PBE run on SiGa (P63/mmc) (remark: doubtful: it includes the strain energy of another functional's geometry) finished: structural energy difference relative to the I-4m2 form = 73.14 meV atom⁻¹